HSEsol gives rhombohedral AlCu<sub>2</sub>Co<sub>2</sub>(10-11) [R-3m, no. 166] (film thickness 8.8 Å) a DOS near E<sub>F</sub> (about ±0.2 eV) of 0.184 states/eV per atom, an electron spin polarization in an energy window around E<sub>F</sub> of 16.87 % and a largest local spin magnetic moment μ<sub>spin</sub> of 1.997 μ_B.
PBEsol gives Sr3MgHf2Zr2Sb8 [C2/m] a theoretical E<sub>gap</sub> of 0.00 eV.
PBEsol gives orthorhombic HfNiAs<sub>2</sub> [Pnma, no. 62] a Debye temperature from elastic constants of 326.8 K.
r2SCAN predicts that tetragonal Co<sub>2</sub>Zr<sub>3</sub>Mg(110) [P4/mmm, no. 123] (film thickness 6.5 Å) (remark: doubtful: it includes the strain energy of another functional's geometry) has a surface energy σ of 1.51 J/m².
HSE06 gives monoclinic HfPbTl<sub>2</sub>S<sub>4</sub> [C2/c, no. 15] a theoretical largest eigenvalue gap in the neighborhood of the Fermi level of 1.427 eV and a theoretical energy separation between the highest filled and lowest empty states of 1.427 eV.
PBEsol predicts that hexagonal SnZrScC(11-20) [P6<sub>3</sub>mc, no. 186] (film thickness 5.0 Å) has a DOS near E<sub>F</sub> (about ±0.2 eV) of 0.900 states/eV per atom.
BEEF-vdW predicts that Au substituting for Fe in Sc2FeCo3 [R-3m] (1 in 4) (remark: doubtful: it includes the strain energy of another functional's geometry) has a substitution energy of 0.28 eV.
AM05 gives Cu substituting for Ir (14-fold site) in RuIr2NiAl4 [P4mm] (1 in 8) (remark: doubtful: it includes the strain energy of another functional's geometry) a substitution energy of 1.61 eV.
HSE06 predicts that Na substituting for Cd (site 3 of 3) in CuCd6InO8 [P-42m] (1 in 12) has a DOS near E<sub>F</sub> (about ±0.4 eV) of 0.044 states/eV per atom, an electron spin polarization in an energy window around E<sub>F</sub> of -7.68 %, a net spin magnetization integrated over the cell of 1.999 μ_B and a largest local spin magnetic moment μ<sub>spin</sub> of 0.757 μ_B.
HSE06 predicts that the point defect Fe<sub>Nb</sub> in trigonal NbSi<sub>4</sub>C<sub>5</sub> [P3m1, no. 156] (1/7 substitution) has a substitution energy of -0.52 eV.
PBEsol predicts that the point defect Mn<sub>Co</sub> (12-fold site) in tetragonal Co<sub>9</sub>GdSi<sub>2</sub> [I4<sub>1</sub>/amd, no. 141] (1/18 substitution) (remark: doubtful: the reference from which the result counts may be unsound) has a substitution energy of -0.15 eV.
r2SCAN predicts that a 2D form of tetragonal ZnPbO<sub>2</sub> [P4mm, no. 99] (thickness of 2 layers) (remark: doubtful) has an electron affinity of 3.95 eV.